With r²SCAN ΔSCF, we obtain for a gold-on-gallium substitution (AuGa) in zinc-blende AsGa in F-43m, no. 216 (charge -2, atom: As with 3 Ga at 2.41 Å and 1 Au at 2.48 Å, 2.5 Å from the defect) (remark: such values missed their lab check; one k-point can split like atoms by about 0.3 eV) a ΔEB(As 3d) relative to the perfect crystal of -0.87 eV, an initial-state term of ΔEB(As 3d) (defective minus perfect crystal) of -0.83 eV and a final-state term of the As 3d CLS (referenced to the defect-free bulk) of -0.04 eV.